Computed values

crystal & symmetry & system & theory & electron affinity [eV] \\
\hline
YOF & No. 62 & (100) surface, top layer O, then Y, from the bulk band edges & DFT-HSE06 & -0.61 \\